DFT results

Crystal & Space group & Theory & V/N [Å3/atom] \\
\hline
Au2Ge3 & #194 & r²SCAN & 20.0 \\
Sr2Ag4GaSn3 & #115 & r²SCAN & 24.6 \\
K2Sr2PuO6 & #12 & r²SCAN & 18.9 \\
Cs2RuO3 & #190 & r2SCAN+rVV10 & 26.6 \\